formula & system & theory & remark & result \\
\hline
O vacancy occupied by two H in amorphous Ga-Zn oxide with Ga:Zn = 2:1 & 8 sampled sites that can trap electrons, Fermi level at the conduction band minimum & HSE06 & a learned potential made the glass; not checked against measurements & fraction of sites for which q = 0 is the stable charge state 62 %; fraction of sites for which q = +2 is the stable charge state 38 % \\
V_O+2H complex in a-Ga$_{2}$O$_{3}$ & 8 sampled sites that can trap electrons, Fermi level at the conduction band minimum & HISS & a learned potential made the glass; not checked against measurements & fraction of sites for which q = 0 is the stable charge state 100 % \\
V_O in a-In-Ga-O (In:Ga = 1:2) & 32 sampled sites that can trap electrons, Fermi level at the conduction band minimum & HSE06 & a learned potential made the glass; not checked against measurements & fraction of sites for which q = 0 is the stable charge state 53 %; fraction of sites for which q = +2 is the stable charge state 47 % \\
O vacancy occupied by two H in amorphous In-Ga oxide with In:Ga = 1:1 & 8 sampled sites that can trap electrons, Fermi level at the conduction band minimum & DD-PBE0 & a learned potential made the glass; not checked against measurements & fraction of sites for which q = 0 is the stable charge state 62 %; fraction of sites for which q = +2 is the stable charge state 38 % \\